Compound & System & Functional & Remark & Quadrupole coupling C_Q of ¹⁷O [MHz] & Field-gradient asymmetry η \\
\hline
amorphous InGaZnO4 & O atom (bonded to 3 In and 1 Ga at 1.91 to 2.40 Å), defect-free, quenched sample 8 & r²SCAN & such values missed their lab check; a learned potential made the glass & 3.92 & 0.86 \\